lanthanum disilicate in P1, substitutional phosphorus impurity at the oxygen site (P_O) (site 1 of 14), site fraction 1/28; r2SCAN+rVV10; net spin moment of the cell 1 μB; largest spin moment on one atom 0.383 μB
CdZn3Se2Te2 in Amm2, substitutional bismuth impurity at the tellurium site (Bi_Te) (next to 2 Cd and 2 Zn), site fraction 1/8; LDA (remark: doubtful); net spin moment of the cell 0.258 μB; largest spin moment on one atom 0.102 μB
pyrochlore lanthanum stannate, substitutional cadmium impurity at the tin site (Cd_Sn), site fraction 1/8; PBEsol; net spin moment of the cell 2 μB; largest spin moment on one atom 0.229 μB
Ag6NiF8 in R-3, neutral interstitial helium atom (He_i), 30-site supercell; HSE06; net spin moment of the cell 4 μB; largest spin moment on one atom 1.777 μB
Li2PbF6 in R3, Mn substituting for Li (site 1 of 2), 1 in 8; MS1 (remark: doubtful: the run may have ended in a false, metastable or unconverged electronic or spin state); net spin moment of the cell 1.999 μB; largest spin moment on one atom 2.615 μB
Cr4AuGaC2 in P-6m2, substitutional selenium impurity at the carbon site (Se_C), site fraction 1/8; HSE06; net spin moment of the cell 38.32 μB; largest spin moment on one atom 3.054 μB
BaCrS2 in P4/nmm, substitutional lanthanum impurity at the barium site (La_Ba), site fraction 1/8; r2SCAN+rVV10 (remark: doubtful); net spin moment of the cell 0.128 μB; largest spin moment on one atom 3.363 μB
PdSiS3 in C2/m, substitutional bismuth impurity at the palladium site (Bi_Pd), site fraction 1/6; v2-sregTM (remark: doubtful); net spin moment of the cell 0.001 μB; largest spin moment on one atom 0.001 μB